{"compound": "ScNi3", "space_group": "Pm-3m", "method": "r2SCAN meta-GGA", "bulk modulus [GPa]": 162}
{"compound": "Hf2MnAl3", "space_group": "R-3m", "method": "r2SCAN meta-GGA", "root-mean-square Fermi velocity [10⁵ m/s]": 2.15}
{"compound": "Mg4Ag2Ga5 intermetallic", "space_group": "P2/m, #10", "system": "(20-1) face", "method": "r2SCAN meta-GGA", "surface energy [J/m2]": 0.81}
{"compound": "MgHgS2", "space_group": "P-4m2", "method": "r2SCAN meta-GGA", "net moment [μB/atom]": 0.00}
{"compound": "Ag24AsP7Se32", "space_group": "Cm", "method": "r2SCANh", "theoretical band gap [eV]": 1.35}
{"compound": "rubidium copper telluride (RbCuTe2)", "space_group": "P2_1/c, #14", "method": "r2SCAN+rVV10", "volume [Å³/atom]": 32.1}
{"compound": "EuCu4P3", "space_group": "P4/mmm", "system": "(102) surface", "method": "r2SCAN meta-GGA", "adsorption energy of whole NH3 in r2SCAN [eV]": -0.83}
{"compound": "samarium rhodium germanide (Sm3Rh2Ge3)", "space_group": "Cmcm, #63", "system": "(001) face", "method": "r2SCAN meta-GGA", "surface energy [J/m2]": 1.09}
{"compound": "strontium zirconium oxide (Sr3Zr2O7)", "space_group": "I4/mmm, #139", "method": "HSE06 hybrid DFT", "volume [Å³/atom]": 14.9}
{"compound": "Zr5Sn3", "space_group": "P63/mcm", "system": "(10-10) surface", "method": "DFT-LDA", "surface energy [J/m2]": 1.77}
{"compound": "Hf2S", "space_group": "C2/m", "system": "(001) surface", "method": "RPBE", "adsorption energy of H by RPBE [eV]": -0.71, "adsorption energy of OH by RPBE [eV]": -1.83, "adsorption energy of H less that of OH by RPBE [eV]": 1.12}
{"compound": "LuInO3", "space_group": "P63cm", "system": "(11-20) surface", "method": "the study of adsorption in HSE06+D4 (starting from r2SCAN's structures)", "adsorption energy of F by HSE06+D4 [eV]": 0.862}
{"compound": "Hg2GeSiP4", "space_group": "I-4, #82", "system": "face: (1 1 0)", "method": "a search for surface states (r2SCAN)", "theoretical part of the gap that surface states fill [eV]": 0.18, "theoretical reach of filled surface states into the gap [eV]": 0.00, "theoretical reach of empty surface states into the gap [eV]": 0.18}
{"compound": "yttrium cadmium oxide (Y3CdO)", "space_group": "Pm-3m, #221", "method": "r2SCAN+rVV10", "volume [Å³/atom]": 21.6}
{"compound": "cerium manganese ruthenium germanide (CeMnRuGe2)", "space_group": "I-4m2, #119", "method": "r2SCAN meta-GGA", "density [g/cm³]": 8.03, "energy above competing phases [meV/atom]": 7, "cohesive energy [eV/atom]": 4.90, "states at Fermi level [per eV per atom]": 0.48}
{"compound": "CoAl7Si8O28", "space_group": "P1, #1", "method": "r2SCAN meta-GGA", "density [g/cm³]": 3.27, "energy above competing phases [meV/atom]": 25, "cohesive energy [eV/atom]": 6.35}